At the the study of adsorption in BEEF-vdW (on RPBE's structures) level, CuRhLa (2 1 0) [#62] (slab: large) shows a spread of the adsorption energy of C over BEEF-vdW's ensemble of 0.38 eV.
According to the study of adsorption in BEEF-vdW (on RPBE's structures), the (11-1) surface of Sr2Ir2Ge [C2/c] (slab: large) has a spread of the adsorption energy of C over BEEF-vdW's ensemble of 0.26 eV, a spread of the adsorption energy of O over BEEF-vdW's ensemble of 0.66 eV and a spread of the adsorption energy of C less that of O over BEEF-vdW's ensemble of 0.89 eV.
At the the study of adsorption in BEEF-vdW (on RPBE's structures) level, ZnPd₆Ta (0 0 1) [#123] shows a spread of the adsorption energy of C over BEEF-vdW's ensemble of 0.53 eV, a spread of the adsorption energy of CH3 over BEEF-vdW's ensemble of 0.20 eV and a spread of the adsorption energy of C less that of CH3 over BEEF-vdW's ensemble of 0.51 eV.
According to the study of adsorption in BEEF-vdW (on RPBE's structures), AlMoB MAB phase (0 1 0) (slab: large) has a spread of the adsorption energy of C over BEEF-vdW's ensemble of 0.27 eV, a spread of the adsorption energy of O over BEEF-vdW's ensemble of 0.36 eV and a spread of the adsorption energy of C less that of O over BEEF-vdW's ensemble of 0.46 eV.
According to the study of adsorption in BEEF-vdW (on RPBE's structures), the (110) surface of HfZr2Ni4Sb4 [I-42m] (slab: large) has a spread of the adsorption energy of C over BEEF-vdW's ensemble of 0.25 eV.
According to the study of adsorption in BEEF-vdW (on RPBE's structures), PdY₂Ge (1 0 0) [#11] has a spread of the adsorption energy of C over BEEF-vdW's ensemble of 0.23 eV, a spread of the adsorption energy of CH3 over BEEF-vdW's ensemble of 0.17 eV and a spread of the adsorption energy of C less that of CH3 over BEEF-vdW's ensemble of 0.33 eV.